rev-vdW-DF2 predicts that the band of the free O-H stretch of hydrogen-bonded OH2 bonded to Mg (one mode per cell) at the reacting site before the step Mg-O-H* + HfCl4 → Mg-O-HfCl3* + HCl (earlier: MgCp2 binds at O-H and loses Cp as CpH, then H2O replaces the grafted group's Cp with OH, releasing CpH) on SiO2(101) (α-cristobalite, 4.9 single silanols/nm²) (A_cell = 1.6 nm²) (remark: such values missed their lab check in r2SCAN+rVV10; other bonds also changed, which the equation doesn't show) has a harmonic wavenumber of 3709 cm-1.

rev-vdW-DF2 predicts that the band of the umbrella of CH3 bonded to N (mixed with the antisymmetric deformation of CH3 bonded to Si; 2 modes per cell) at the reacting site after the step SiMe3(NMe2) → SiMe3* + NMe2* on bare Cu(111) surface (A_cell = 0.9 nm²) (remark: such values missed their lab check in r2SCAN+rVV10; the product may have lower forms) has a harmonic wavenumber (intensity-weighted mean) of 1399 cm-1.